DFT-PBEsol gives Pd9HfSi2 in P4/mmm (remark: without LO-TO splitting) a highest Γ-point phonon frequency of 243 cm⁻¹.
DFT-PBEsol predicts that ordered Cd0.375Hg0.625S0.875Se0.125 in P3m1 has a heat of formation of -0.34 eV/atom.
AK13 predicts that Ti3Pt2NiSi3 in P3m1 (+1% uniaxial strain along [11-20]) has a directionally averaged hole effective mass (harmonic mean) of 0.992 m0.
r2SCAN+rVV10 predicts that Mn2NbTe6 in C2/m (on the lattice of NbTi2Te6) has a DOS within ~0.2 eV of E_F of 0.630 states/eV per atom, a spin polarization around the Fermi energy of 5.98 % and a maximum local spin moment of 3.471 μ_B.
DFT-HSE06 gives Ca4Mg2As2BiSb in Cm a computed lowest direct bandgap of 1.654 eV.
DFT-r2SCAN gives Al2ZnTa in I-4m2 a heat of formation of -0.22 eV/atom.
rVV10 predicts that C13H10N4Te5 in C2 has a directionally averaged hole effective mass (harmonic mean) of 1.116 m0.
DFT (LDA) gives WNi3 in P63/mmc a DOS within ~0.2 eV of E_F of 0.923 states/eV per atom.
DFT-HSE06 predicts that YLuPt2In4 in Amm2 has a cell volume per atom of 21.7 Å³/atom.
SevenNet-0 (machine-learned potential) predicts that Ni7Mo in Fm-3m (remark: without LO-TO splitting) has a highest Γ-point phonon frequency of 283 cm⁻¹.
SCAN predicts that Ca3CoO6 in Fm-3m has a net magnetization of 0.30 Bohr magnetons per atom.
mBEEF predicts that Fr2AgBr6 in Fm-3m has a DOS within ~0.2 eV of E_F of 0.471 states/eV per atom.
PET-OMAD-S (machine-learned potential) predicts that CrVB2 in Amm2 (+2.25% biaxial strain in the (001) plane) has a total energy per atom referenced to zero strain of 15.41 meV per atom and a mean in-plane stress (negative in compression) of 12.36 GPa.
MACE-MPA-0 (machine-learned potential) gives ordered CoSe0.5S0.5 in P-3m1 a heat of formation of -0.18 eV/atom.
DFT-r2SCAN gives InRhMg2 in Cmcm (+1.2% shear strain between [001] and [010]) an average nearest-neighbor distance of 2.816 Å, a shortest bond length from Mg to its first coordination sphere of 2.780 Å and a longest Mg–X distance (X = first-shell neighbor) of 3.066 Å.
DFT-r2SCAN predicts that SnAl2GaLa2 in Imm2 has a DOS within ~0.4 eV of E_F of 0.397 states/eV per atom and an energy per atom referenced to the P-6m2-ordered phase with 25% unlike pairs of -26.29 meV per atom.
optPBE-vdW predicts that V2PdTe6 in C2/m has a DOS within ~0.2 eV of E_F of 0.701 states/eV per atom.
PBEsol+SOC gives InCuSe2 in R-3m a DOS within ~0.2 eV of E_F of 0.488 states/eV per atom and a mean Fermi speed of 4.577 10⁵ m/s.
DFT-PBEsol gives Cd4SSe2Te in P4/mmm (remark: without LO-TO splitting) a highest Γ-point phonon frequency of 255 cm⁻¹.
EAM (force field) gives AgTi in I41/amd a Voigt–Reuss–Hill shear modulus of 30.41 GPa, a VRH Young's modulus of 83.73 GPa, an E − E(P4/mmm) of 0.78 meV per atom, a Poisson's ratio (Hill) of 0.377, a polycrystalline longitudinal sound velocity of 4.587 km/s and a transverse wave speed c_T in a polycrystalline solid of 2.041 km/s.
PBEsol+SOC gives Ga4Ni5Mn in P4/mmm a DOS within ~0.2 eV of E_F of 0.531 states/eV per atom, a maximum local spin moment of 3.488 μ_B and a largest magnitude of the atomic orbital moment μ_L of 0.021 μ_B.
DFT-PBEsol predicts that CoCu2S3 in Pmmn (+1% uniaxial strain along [001]) has a cell volume per atom of 17.5 Å³/atom.
evGW0@r2SCAN gives ordered In0.2Al0.8P0.2Sb0.8 in I-4 a computed lowest direct bandgap of 2.107 eV.
DFT-PBEsol gives SnBeNa2P2 in P3m1 an elastic stiffness c13 of 12.11 GPa, an elastic stiffness c33 of 58.61 GPa, an elastic stiffness c44 of 6.38 GPa and a Poisson's ratio (Hill) of 0.289.